DFT results

Nb4N3 (I4/mmm), dissolved Mo, rich limits set by the pure elements or spontaneous vacancies, ignoring other compounds by PBEsol on r²SCAN geometries (remark: the same calculation in r2SCAN missed its lab check) -> equilibrium activation energy of diffusion by Nb vacancies, from its most stable site (Nb-rich) 5.73 eV, equilibrium activation energy of diffusion by Nb vacancies, from its most stable site (N-rich) 3.70 eV
missing As atom near the Al2O3/GaAs(001) interface, As-terminated on the GaAs side, 9.4 Å into the GaAs from interface 1, the upper As-terminated (001) face of GaAs against Al2O3, at a site bonded to 4 Ga by HISS (remark: one site in one model; the defect moves or rebonds away from this site; not converged with the cell's size; the same calculation in HSE06 missed its lab check) -> effective correlation energy U (charge -1) 0.57 eV, effective correlation energy U (charge -2) -0.73 eV
the reaction SiH3SiH2* → SiH3* + SiH2* on Si-terminated Mo3Si(110) precovered with 4.4 Cl per nm², 1.35 nm² cell by harmonic transition-state theory on rev-vdW-DF2 (remark: this method missed its lab check on clean surfaces' barriers) -> log10 of the backward rate constant in s⁻¹ (300 °C, per site at unit coverages) 5.2
TS of the ligand exchange RuF5(g) + SiCl4(g) → RuClF4(g) + SiCl3F(g), quartet path by ωB97X-D3(BJ) -> magnitude of the imaginary frequency 80 cm-1, total Hirshfeld charge on the first reactant's atoms -0.05 e, net spin population on the first reactant's atoms 2.94
Rh (fcc) sigma-7 (321)[-111] symmetric tilt grain boundary with Ni solute, substituting on the most open Rh site, one solute atom per 0.81 nm² by r2SCAN (remark: this method missed its lab check) -> segregation energy from a substitutional site in bulk Rh (negative if bound) -0.07 eV
Sc,H-codoped monoclinic ZrO2 (P21/c) with Sc on 6.25% of cation sites and H on 3.12% of anion sites, stress-free, one quasi-random Zr30Sc2O62H2 cell by LDA -> mean static permittivity (at fixed strain) 18.8, lowest principal static permittivity (at fixed strain) 15.7, middle principal static permittivity (at fixed strain) 19.7, highest principal static permittivity (at fixed strain) 21.1
amorphous Ga-Zn-O with Ga:Zn = 2:1, Ga atom (bonded to 4 O at 1.82 to 1.94 Å), defect-free, quenched sample 6 by r2SCAN (remark: such values missed their lab check; a learned potential made the glass) -> quadrupole coupling C_Q of ⁷¹Ga -21.5 MHz, field-gradient asymmetry η 0.58
TiCpCl3 adsorbed on Al-terminated Al3Ti(110) precovered with 8.6 Cl per nm², 1.4 nm² cell by RPBE//rev-vdW-DF2 (remark: the same calculation in rev-vdW-DF2 missed its lab check on clean surfaces; the surface itself rearranges; an adsorbed state may be short-lived; may include a further rebuilding of the surface; the layer is metastable; it binds differently on the clean surface) -> change in adsorption energy from the clean surface (positive if weaker) 0.79 eV
GaN(0001), with three F for every four top Ga atoms, ligand transfer F* + Si(CH3)4 → CH3* + SiF(CH3)3, which hands CH3 to a top Ga atom (originally bonded to 3 N and 3 F), 1.40 nm² cell by ωB97M-V//r²SCAN+rVV10 (remark: r2SCAN+rVV10 missed its lab check on barriers; a higher saddle may lie on the way; a more strongly bound state lies off this path; other bonds change too; the polar slab has an unscreened field) -> overall barrier (largest rise from any state to a later one, desorption included) 0.92 eV
hydroxyl-terminated α-Al2O3(0001) (15.3 μ-OH/nm²), band of the umbrella of CH3 bonded to Al (the lower in wavenumber of 2 such; one mode per cell) at the reacting site after the step O-SiMe3* + Al2Me6 → O-Al2Me5* + SiMe4 (earlier: SiMe3(NMe2) binds at O-H and loses NMe2 as HNMe2), 1.4 nm² cell by rev-vdW-DF2 (remark: not checked against measurements; the product may have lower forms) -> infrared intensity (per cell, field normal to the surface) 21 km/mol
carbon-doped polar orthorhombic HfO2 (space group Pca2_1), C on 3.12% of anion sites, compensating V_O on 3.12% of O sites, stress-free, Hf32C2O60 cell by PBEsol (remark: not checked against measurements) -> computed band gap (counting any defect levels) 0.88 eV
clean (001) surface of monoclinic ZrO2, ordered monolayer of the amine C18H39N (R-NH2 → RNH2*, R = octadecyl), 3.73 molecules per nm², 1 per cell by optB88-vdW on rev-vdW-DF2 geometries (remark: this kind of calculation missed its lab check; such changes were mostly too negative; the surface may rebuild to a lower form) -> change in work function on coating (the step in the vacuum level, with no band bending) -2.31 eV
amorphous In-Ga-Zn oxide (In:Ga:Zn = 2:1:1), O atom (bonded to 3 In and 1 Ga; 3.77 Å from the defect) at an O vacancy holding two H (charge 0; as two H on metals; the missing O was bonded to 1 In, 2 Ga and 1 Zn; nearest metals Ga at 1.7 Å, Zn at 1.8 Å, In at 2.2 Å, Ga at 3.1 Å and In at 3.7 Å) by HSE06 on r²SCAN geometries (remark: such values missed their lab check; a learned potential made the glass) -> quadrupole coupling C_Q of ¹⁷O 1.78 MHz
hexagonal Ti (P63/mmc), As solute atom at an Ti lattice site near the I2 SF on (0001) by r2SCAN (remark: not checked against measurements; the reference site may not be converged; this method probably overstates the magnetism) -> segregation energy (on the site nearest the fault plane, negative if bound) -0.404 eV
one yttrium atom on an unsupported 1T-phase TiS2 monolayer with one sulfur vacancy on the upper side by RPBE on r²SCAN+rVV10 geometries (remark: not checked against measurements) -> barrier to pass through the sheet from where it lands (from above) 1.73 eV, barrier to pass through the sheet from where it lands (from below) 1.86 eV
m-HfO2, pair made of a Zr substitutional on Hf and a Nb substitutional on Hf, charge -1, spin 1, about C1 symmetry, nucleus: Nb with 7 O at 2.11 to 2.28 Å, part of the defect and with the most spin by r²SCAN on HSE06 geometries (remark: transition-metal guests' couplings missed their lab check; the orbital term is left out, and may be large; in a test radical the isotropic part was over 25% off the all-electron value) -> axial ⁹³Nb hyperfine coupling b (A∥ = a + 2b) 23.6 MHz